DFT results

compound	symmetry	theory	formation enthalpy [eV per atom]
trigonal ZnCd3Hf11Mg6KB30	P31m	r²SCAN	-0.68